DFT results

Within GAM, Y4SiGe3 (Cm) is found to have an energy of formation of -0.62 eV per atom. NbRhCu (I4mm) was studied in DFT-PBEsol, where its energy of formation equals -0.22 eV per atom. Ba3MgAg2 (P4/mmm) was studied in r2SCAN+SOC, where its energy of formation equals -0.16 eV per atom. ScGaAl (P-6m2) was studied in DFT (LDA), where its energy of formation equals -0.58 eV per atom. Within DFT (LDA), TaW7 (P4/mmm) (remark: doubtful: it includes the strain energy of another functional's geometry) is found to have an energy of formation of -0.04 eV per atom. ZnGa3N4 (P-43m) was studied in DFT (r2SCAN), where its energy of formation equals -0.33 eV per atom. Within DFT-PBEsol, Ga4PAsSb2 (Pmm2) is found to have an energy of formation of -0.19 eV per atom. Within DFT (LDA), Rb2TeSOF4 (Cm) (remark: doubtful: it includes the strain energy of another functional's geometry) is found to have an energy of formation of -2.05 eV per atom. Mg2PAs3 (Cmc21) was studied in DFT-PBEsol, where its energy of formation equals -0.19 eV per atom. Within DFT (LDA), In3Ga3Sb2As2P2 (Cm) (remark: doubtful: it includes the strain energy of another functional's geometry) is found to have an energy of formation of -0.17 eV per atom. CaSnWO6 (P312) was studied in DFT-PBEsol, where its energy of formation equals -2.27 eV per atom. Mg4IrCu3 (P4/mmm) was studied in MS0 (remark: doubtful: it includes the strain energy of another functional's geometry), where its energy of formation equals -0.15 eV per atom.